DFT results

Within HSE06, orthorhombic Ga3AlPd2Pt2Zr4 in #44 (remark: doubtful: it includes the strain energy of another functional's geometry) is found to have a mixing energy relative to Zr2PtPdGa2 and Zr2PtPdAl2 in the P-6m2 structure of -5.097 meV atom⁻¹.